Simulation summary

Q: What does r2SCAN+rVV10 give for the reaction O-H* + HfCl4 → O-HfCl3* + HCl at a full inhibitor layer of bis(dimethylamino)dimethylsilane (bound by SiMe2(NMe2)2 + H* → SiC4H12N* + C2H7N; 2.1 per nm²) on OH-terminated amorphous SiO<sub>2</sub> (4.1 OH nm⁻²) (slab cell with a surface area of 1.45 nm²) (remark: one patch of a glass that a learned potential made; the slab has a lower form)?
A: The reacting H-Cl distance at the transition state is 1.40 Å, the reacting Hf-O distance at the transition state is 2.06 Å, the reacting O-H distance at the transition state is 1.47 Å and the reacting Hf-Cl distance at the transition state is 2.73 Å.